Computed values

Formula  Case  Functional  Remark  Result
non-crystalline InGaZnO4  O atom (bonded to 2 Ga and 1 Zn; 2.73 Å from the defect) at interstitial H (charge -1; as H on metal; nearest metals In at 1.9 Å, In at 1.9 Å, Ga at 2.8 Å, Ga at 2.8 Å and Zn at 3.2 Å)  LAK on r2SCAN geometries  such values missed their lab check; a learned potential made the glass; usually not the lowest form at this charge; includes a lasting rearrangement of the glass  ¹⁷O C_Q 4.64 MHz
a-In–Ga–Zn–O with cation ratio In:Ga:Zn = 2:3:1  O atom (bonded to 3 In and 1 Ga at 1.93 to 2.41 Å), defect-free, quenched sample 2  DFT-r2SCAN  such values missed their lab check; a learned potential made the glass  ¹⁷O C_Q 1.37 MHz; EFG asymmetry parameter η 0.45
a-In–Ga–Zn–O with cation ratio In:Ga:Zn = 5:1:6  O atom (bonded to 1 In and 3 Zn; 2.72 Å from the defect) at an O vacancy holding one H (charge +1; as H on metal; the missing O was bonded to 1 In and 3 Zn; nearest metals Zn at 1.8 Å, In at 2.1 Å, Zn at 2.4 Å, Zn at 2.4 Å and In at 3.6 Å)  DFT-r2SCAN  such values missed their lab check; a learned potential made the glass; the sign means little, as η is near 1  ¹⁷O C_Q -3.86 MHz; EFG asymmetry parameter η 0.99
a-In–Ga–Zn–O with cation ratio In:Ga:Zn = 4:2:3  O atom (bonded to 2 In and 1 Zn; 3.82 Å from the defect) at an O vacancy (charge +2; the missing O was bonded to 1 In, 1 Ga and 2 Zn; nearest metals Zn at 2.1 Å, In at 2.5 Å, Ga at 2.6 Å, Zn at 2.7 Å and Zn at 3.5 Å)  HSE06 on r2SCAN geometries  such values missed their lab check; a learned potential made the glass; includes a lasting rearrangement of the glass  ¹⁷O C_Q 5.52 MHz
a-In–Ga–Zn–O with cation ratio In:Ga:Zn = 3:1:2  O atom (neighbours Ga at 1.90 Å (which has 4 O), Zn at 2.11 Å (4 O), In at 2.25 Å (5 O), In at 2.26 Å (6 O); 2.52 Å from the defect) at an O vacancy holding one H (charge -1; as H on metal; the missing O was bonded to 2 In, 1 Ga and 1 Zn; nearest metals Zn at 1.9 Å, Ga at 2.0 Å, In at 2.1 Å, In at 2.4 Å and Ga at 3.4 Å)  LAK on r2SCAN geometries  such values missed their lab check; a learned potential made the glass; it may ionize in a larger cell; metals trap two of the electrons, and in HSE06 such forms are almost never as stable as charge +1  ¹⁷O C_Q 1.38 MHz; EFG asymmetry parameter η 0.84
a-In–Ga–Zn–O with cation ratio In:Ga:Zn = 5:1:3  O atom (bonded to 3 In and 1 Zn; 3.53 Å from the defect) at an O vacancy (charge +2; the missing O was bonded to 2 In and 1 Zn; nearest metals Zn at 2.2 Å, In at 2.3 Å, In at 2.7 Å, Zn at 3.2 Å and In at 3.3 Å)  LAK on r2SCAN geometries  such values missed their lab check; a learned potential made the glass  ¹⁷O C_Q -1.11 MHz
a-In–Ga–Zn–O with cation ratio In:Ga:Zn = 2:1:1  O atom (bonded to 2 In and 2 Zn; 3.03 Å from the defect) at an O vacancy holding two H (charge +2; as one H on metal and a hydroxyl; the missing O was bonded to 2 In and 2 Zn; nearest metals Zn at 1.9 Å, In at 2.2 Å, In at 2.2 Å, Zn at 2.6 Å and Zn at 3.5 Å)  LAK on r2SCAN geometries  such values missed their lab check; a learned potential made the glass  ¹⁷O C_Q 1.15 MHz
amorphous Ga2O3  O atom (bonded to 4 Ga; 3.00 Å from the defect) at an O vacancy holding two H (charge 0; as two H on metals; the missing O was bonded to 3 Ga; nearest metals Ga at 1.7 Å, Ga at 1.9 Å, Ga at 2.1 Å, Ga at 2.9 Å and Ga at 3.2 Å)  HSE06 on r2SCAN geometries  such values missed their lab check; a learned potential made the glass; the sign means little, as η is near 1  ¹⁷O C_Q 2.23 MHz
amorphous In-Zn oxide (In:Zn = 2:1)  O atom (of a hydroxyl; neighbours In at 2.19 Å (which has 7 O), In at 2.29 Å (4 O), In at 2.43 Å (5 O); H at 1.000 Å; 1.0 Å from the defect) at interstitial H (charge -1; as a hydroxyl; nearest metals In at 2.5 Å, Zn at 2.6 Å, In at 2.7 Å, In at 2.9 Å and In at 2.9 Å)  DFT-r2SCAN  such values missed their lab check; a learned potential made the glass; it may ionize in a larger cell; metals trap two of the electrons, and in HSE06 such forms are almost never as stable as charge +1; includes a lasting rearrangement of the glass  ¹⁷O C_Q -4.54 MHz; EFG asymmetry parameter η 0.27
a-In–Ga–Zn–O with cation ratio In:Ga:Zn = 4:1:1  O atom (bonded to 3 In and 1 Ga; to 3 In without the defect; 2.66 Å from the defect) at interstitial H (charge -1; as H on metal; nearest metals In at 1.8 Å, Zn at 2.1 Å, In at 2.6 Å, Zn at 2.8 Å and In at 3.0 Å)  LAK on r2SCAN geometries  such values missed their lab check; a learned potential made the glass; usually not the lowest form at this charge  ¹⁷O C_Q -1.29 MHz
a-InZnO (In:Zn = 1:1)  O atom (bonded to 3 In and 1 Zn at 1.92 to 2.26 Å), defect-free, quenched sample 4  DFT-r2SCAN  such values missed their lab check; a learned potential made the glass; the sign means little, as η is near 1  ¹⁷O C_Q -1.72 MHz; EFG asymmetry parameter η 0.91
a-In–Ga–Zn–O with cation ratio In:Ga:Zn = 2:1:3  O atom (bonded to 1 In, 1 Ga and 1 Zn; 2.94 Å from the defect) at an O vacancy holding one H (charge +1; as H on metal; the missing O was bonded to 1 In, 2 Ga and 1 Zn; nearest metals Ga at 1.8 Å, Zn at 2.0 Å, Ga at 2.3 Å, In at 2.6 Å and In at 3.3 Å)  LAK on r2SCAN geometries  such values missed their lab check; a learned potential made the glass; the sign means little, as η is near 1  ¹⁷O C_Q -4.14 MHz
amorphous In-Ga oxide (In:Ga = 1:1)  O atom (bonded to 2 In and 1 Ga; to 2 In and 2 Ga without the defect; 2.65 Å from the defect) at an O vacancy holding one H (charge +1; as H on metal; the missing O was bonded to 2 In and 1 Ga; nearest metals Ga at 1.7 Å, In at 2.1 Å, In at 2.8 Å, Ga at 3.1 Å and Ga at 3.2 Å)  HSE06 on r2SCAN geometries  such values missed their lab check; a learned potential made the glass  ¹⁷O C_Q 4.52 MHz
a-InZnO (In:Zn = 1:3)  O atom (bonded to 2 In and 2 Zn; 3.12 Å from the defect) at an O vacancy holding one H (charge +1; as H on metal; the missing O was bonded to 1 In and 3 Zn; nearest metals In at 1.9 Å, Zn at 2.0 Å, Zn at 2.0 Å, Zn at 2.3 Å and Zn at 3.4 Å)  HSE06 on r2SCAN geometries  such values missed their lab check; a learned potential made the glass; includes a lasting rearrangement of the glass; the sign means little, as η is near 1  ¹⁷O C_Q -1.95 MHz
amorphous In-Ga oxide (In:Ga = 1:5)  O atom (bonded to 2 In and 2 Ga at 1.90 to 2.54 Å), defect-free, quenched sample 1  LAK on r2SCAN geometries  such values missed their lab check; a learned potential made the glass  ¹⁷O C_Q 3.88 MHz
a-In–Ga–Zn–O with cation ratio In:Ga:Zn = 1:2:1  O atom (bonded to 2 In and 2 Ga; to 1 In and 2 Ga without the defect; 3.10 Å from the defect) at an O vacancy holding one H (charge +1; as H on metal; the missing O was bonded to 1 In and 2 Ga; nearest metals Ga at 1.9 Å, In at 2.0 Å, Ga at 2.9 Å, In at 3.1 Å and Zn at 3.3 Å)  LAK on r2SCAN geometries  such values missed their lab check; a learned potential made the glass; includes a lasting rearrangement of the glass  ¹⁷O C_Q 2.85 MHz